{"formula": "NiAs-type chromous sulfide", "sg": "P63/mmc, hexagonal", "case": "with the lattice vectors of NbS", "xc": "PET-OMat-S (machine-learned potential)", "shear modulus (VRH average) [GPa]": 36.78, "E_VRH [GPa]": 49.65, "elastic stiffness coefficient c11 [GPa]": 71.49, "elastic stiffness coefficient c12 [GPa]": -23.98, "elastic stiffness coefficient c13 [GPa]": -26.30, "elastic stiffness coefficient c33 [GPa]": 102.8}
{"formula": "In4MgLiSr6", "sg": "C2/m, monoclinic", "case": "-0.5% [100] uniaxial strain", "xc": "r²SCAN", "electronic DOS in a window of about ±0.4 eV centered on the Fermi energy [states/eV per atom]": 0.669}
{"formula": "lanthanum orthochromite", "sg": "Imma, orthorhombic", "xc": "MACE-MPA-0 (machine-learned potential)", "remark": "without LO-TO splitting", "maximum zone-center phonon frequency (no LO-TO splitting) [cm^-1]": 643}
{"formula": "AuSr2AsO6", "sg": "C2/m, monoclinic", "case": "(010) in-plane biaxial strain of -0.75%", "xc": "HSE", "computed energy gap [eV]": 3.27}
{"formula": "CdCu4Zr", "sg": "F-43m, cubic", "case": "with the lattice vectors of ZrCu4Zn", "xc": "HSE", "electronic DOS in a window of about ±0.2 eV centered on the Fermi energy [states/eV per atom]": 0.124, "shear modulus (VRH average) [GPa]": 75.53, "E_VRH [GPa]": 195.4, "elastic stiffness coefficient c11 [GPa]": 241.2, "elastic stiffness coefficient c12 [GPa]": 116.3, "elastic stiffness coefficient c44 [GPa]": 85.80}
{"formula": "TiZr2Se3Te3", "sg": "P3m1, trigonal", "case": "at 3 GPa", "xc": "HSE03", "electronic DOS in a window of about ±0.2 eV centered on the Fermi energy [states/eV per atom]": 0.208}
{"formula": "C6H8B2Te4", "sg": "P-1, triclinic", "xc": "rVV10", "ΔH_f [eV per atom]": 0.09}
{"formula": "MgZn6S6Se", "sg": "R3m", "case": "at 0.5 GPa", "xc": "r²SCAN", "effective mass of electrons [m_0]": 0.19}